{"compound": "HfPt2Au", "space_group": "I4/mmm", "system": "ε_biax = -0.5% in the (001) plane", "method": "HSE06", "lowest q = 0 optical phonon frequency ν_opt (minus sign if imaginary) [cm^-1]": 110.0}
{"compound": "BeZn3O4", "space_group": "I-42m", "method": "GGA-PBEsol", "lowest q = 0 optical phonon frequency ν_opt (minus sign if imaginary) [cm^-1]": 138.2}